DFT results

When orthorhombic Ni₃PdB₂ (Fmm2) is calculated with SCAN+rVV10 (remark: doubtful: it includes the strain energy of another functional's geometry), the enthalpy of formation is -0.19 eV per atom. When monoclinic RhCo₃Mg₂Ca₄ (C2) is calculated with HISS, the magnetic moment per atom is 0.56 Bohr magnetons per atom.